Calculations on SrPbCu$_{2}$As$_{2}$ (P$\bar{3}$m1) (cell parameters taken from SrCaCu$_{2}$As$_{2}$) with SCAN yield an electronic density of states near the Fermi level (within about 0.2 eV) of 0.137 states/eV per atom.

Calculations on Sr$_{6}$AgIn (I4/mmm) ([110] axis strained uniaxially by +0.75%) with DFT (r2SCAN) yield an atomic volume of 44 A^3/atom.

With PET-OMat-S (machine-learned potential), we obtain for CeRu2As2 (I4/mmm) (+2% biaxial strain in the (001) plane, other dimensions held) a strain energy E$_{s}$ of 12.85 meV per atom and a half-trace of the in-plane stress tensor (compression negative) of 5.340 GPa.

With PBEsol+DMFT, we obtain for CaMn2P2 (I4/mmm) a theoretical E$_{gap}$ of 0.0 eV.

With DFT (r2SCAN), we obtain for Al$_{8}$N$_{3}$As$_{4}$Sb (P3m1) (cell parameters taken from Ga$_{8}$N$_{3}$As$_{4}$Sb) an average nearest-neighbour interatomic distance of 2.171 Å.

With SevenNet-0 (machine-learned potential), we obtain for ordered Hg$_{0.4}$Cd$_{0.6}$S$_{0.8}$Te$_{0.2}$ (R3m) ((10$\bar{1}$0) in-plane biaxial strain of +0.75%) a strain energy E$_{s}$ of 0.579 meV per atom and a half-trace of the in-plane stress tensor (compression negative) of 0.432 GPa.

With DFT (r2SCAN), we obtain for CsSiH (P21/m) an effective mass of electrons of 0.33 m_e.

With hybrid DFT (HSE06), we obtain for ordered Hf$_{0.5}$Ti$_{0.5}$Tl$_{2}$Al$_{3}$ (Fmm2) a theoretical E$_{gap}$ of 0.0 eV.

Calculations on HfNb$_{3}$In$_{2}$ (P1) ((001) in-plane biaxial strain of -1%) with DFT (r2SCAN) yield an a-axis length of 5.835 Å, a cell parameter along the b axis of 5.839 Å, a lattice parameter c of 7.310 Å, a density of 9.767 g/cc, an average nearest-neighbour interatomic distance of 2.864 Å and a shortest Hf–X distance (X in the first shell) of 2.893 Å.

Calculations on Mo$_{4}$IrCoSi$_{2}$ (P$\bar{4}$m2) with DFT (PBEsol) yield an electronic density of states near the Fermi level (within about 0.2 eV) of 0.704 states/eV per atom, a spin polarization ratio near the Fermi energy of 40.25 %, a largest on-site spin moment of 0.875 μ_B, a magnetocrystalline anisotropy energy E$_{MCA}$ (positive favors an easy axis) of 0.128 meV per atom, a MAE per unit volume (positive for easy-axis anisotropy) of 1.497 MJ/m³ and an orbital magnetic moment μ$_{L}$ of the most magnetic species of 0.022 μ_B.

With DFT (r2SCAN), we obtain for Ga$_{2}$AlP$_{3}$ (Cm) (at 2 GPa) an a-axis length of 14.22 Å, a cell parameter along the b axis of 3.821 Å, a lattice parameter c of 9.135 Å, a density of 3.607 g/cc, an average nearest-neighbour interatomic distance of 2.343 Å and a shortest P–X distance (X in the first shell) of 2.341 Å.

Calculations on Ti4W5 (I4/mmm) with DFT (r2SCAN) yield a bulk modulus K of 202 GPa.